Simulation summary

Cu2CdGeO4 (Pmn21) by hybrid DFT (HSE06) → net spin moment 0.00 μB per atom